DFT results

Ni3Cu2Zn2 (C2/m) | r2SCAN meta-GGA | unscreened Drude plasma energy: 5.51 eV | lowest unscreened intraband plasma energy over electric-field directions: 5.45 eV | lowest plasmon energy: 11.41 eV | LSPR quality factor −ε′/ε″ (λ = 633 nm): 0.46 | solar-weighted absorptance of an optically thick sample: 33 % | T_lum (film thickness 10 nm): 26 %
Pt3AuAs8 (R-3) | r2SCAN meta-GGA | unscreened Drude plasma energy: 3.01 eV | lowest unscreened intraband plasma energy over electric-field directions: 2.84 eV | lowest plasmon energy: 20.09 eV | solar-weighted absorptance of an optically thick sample: 50 % | T_lum (film thickness 10 nm): 16 % | width of the photon-energy range with hyperbolic dispersion: 0.00 eV
Sc3Au4Zn2Ga2 (P-3m1) | r2SCAN meta-GGA | unscreened Drude plasma energy: 3.72 eV | lowest unscreened intraband plasma energy over electric-field directions: 3.60 eV | lowest plasmon energy: 12.23 eV | LSPR quality factor −ε′/ε″ (λ = 633 nm): 0.19 | solar-weighted absorptance of an optically thick sample: 41 % | T_lum (film thickness 10 nm): 25 %
V5Mn4Rh (P4/mmm) | r2SCAN meta-GGA | unscreened Drude plasma energy: 4.07 eV | lowest unscreened intraband plasma energy over electric-field directions: 3.98 eV | lowest plasmon energy: 12.11 eV | solar-weighted absorptance of an optically thick sample: 43 % | T_lum (film thickness 10 nm): 24 % | width of the photon-energy range with hyperbolic dispersion: 0.00 eV
half-Heusler HfRuSb | r2SCAN meta-GGA | unscreened Drude plasma energy: 4.13 eV | lowest plasmon energy: 1.11 eV | above-plasmon transparency window width: 0.00 eV | solar-weighted absorptance of an optically thick sample: 58 % | T_lum (film thickness 10 nm): 62 % | mean interband ε″ (800–2500 nm): 2.7
Ca2Pd2As (Immm) | r2SCAN meta-GGA | unscreened Drude plasma energy: 3.67 eV | lowest unscreened intraband plasma energy over electric-field directions: 0.40 eV | lowest plasmon energy: 11.22 eV | onset of interband transitions: 0.32 eV | solar-weighted absorptance of an optically thick sample: 51 % | T_lum (film thickness 10 nm): 26 %
ScTiB3 (Cmcm) | r2SCAN meta-GGA | unscreened Drude plasma energy: 4.23 eV | lowest unscreened intraband plasma energy over electric-field directions: 2.64 eV | lowest plasmon energy: 20.59 eV | solar-weighted absorptance of an optically thick sample: 50 % | T_lum (film thickness 10 nm): 29 % | width of the photon-energy range with hyperbolic dispersion: 0.00 eV
Sr2Pd2GaAl (Ibam) | r2SCAN meta-GGA | unscreened Drude plasma energy: 4.75 eV | lowest unscreened intraband plasma energy over electric-field directions: 2.28 eV | lowest plasmon energy: 11.34 eV | LSPR quality factor −ε′/ε″ (λ = 633 nm): 0.43 | solar-weighted absorptance of an optically thick sample: 33 % | T_lum (film thickness 10 nm): 34 %